Crystal  Space group  System  Functional  Undoped Seebeck coefficient at 600 K (scattering rate proportional to the DOS) [uV/K]
tetragonal Nd3LuN4  #123  temperature: 600  scattering in proportion to the density of states in r2SCAN with spin-orbit coupling  -119
NiHfS2  P63mc  temperature: 600  scattering in proportion to the density of states in r2SCAN with spin-orbit coupling  173
orthorhombic Cu2ZnSiTe4  #25  temperature: 600  scattering in proportion to the density of states in r2SCAN  -40
orthorhombic Cu2SiSe3  #44  temperature: 600  scattering in proportion to the density of states in r2SCAN with spin-orbit coupling  -58